Calculated properties

The reaction Mo(CO)6 → Mo(CO)5* + CO at a full inhibitor layer of acetic acid (bound by AcOH + OH* → C2H3O2* + H2O; 3.4 per nm²), less one molecule per cell, on a-SiO₂ (4.1 OH/nm²) (1.45 nm² cell, gas at 10 Pa) was studied in transition-state theory on r²SCAN+rVV10 (remark: not checked against measurements; one patch of a glass that a learned potential made; the slab has a lower form; with estimated vibrations), where its log10 of the net turnover frequency in s⁻¹ at 150 °C, neglecting competing reactions equals -9.2, its log10 of the net turnover frequency in s⁻¹ at 250 °C, neglecting competing reactions equals -7.3 and its log10 of the net turnover frequency in s⁻¹ at 350 °C, neglecting competing reactions equals -6.1.